DFT results

We ran HSE on Ga2Ru8TaZr5 (P2/m, #10) and found that its density of states within about 0.4 eV of the Fermi level is 0.220 states/eV per atom.
When the Cs4O4Ru(100) surface (I4/m, #87) (4.3 Å thick film) is calculated with r²SCAN (remark: not the ground state), the surface energy is 0.36 J/m2.
We ran optB88-vdW on the AgAuPtZn(110) surface (P4mm, #99) (4.1 Å thick film) (remark: doubtful: it includes the strain energy of another functional's geometry) and found that its surface energy is 1.49 J/m2.
When the BaSe2Zn(001) surface (Pnma, #62) (7.6 Å thick film) is calculated with GGA-PBEsol, the surface energy is 0.53 J/m2.
We ran GGA-PBEsol on the Co3Fe2Ni2(11-20) surface (R3m, #160) (6.2 Å thick film) and found that its surface energy is 2.77 J/m2.
When Ga-site Al (Al_Ga) in Cu2GaGeLa (P4/nmm, #129) (12.5% Al doping) is calculated with r²SCAN, the lattice constant a is 4.221 Å, the lattice constant c is 10.16 Å, the mean distance from the doped site to its 4 nearest neighbours is 2.498 Å and the change in volume per atom is 0.071 %.
When the AlCaPtSr(11-20) surface (R3m, #160) (12.9 Å thick film) is calculated with r2SCAN+SOC, the work function is 3.08 eV.
When ScCuIn (P63/mmc) is calculated with r²SCAN, the density of states within about 0.4 eV of the Fermi level is 0.650 states/eV per atom.